Compound & Symmetry & Case & Functional & Result \\
\hline
orthorhombic Fe$_{3}$Al$_{2}$ & Pmmm & - & r2SCAN meta-GGA & shear modulus 62 GPa; elastic modulus (E) 154 GPa \\
tetragonal Ti$_{11}$Mo$_{5}$N$_{15}$ & P4mm & temperature: 1600 & PET-MAD, by classical dynamics at 300 K & linear CTE at 300 K (MD, universal potential) 9.0 ppm/K \\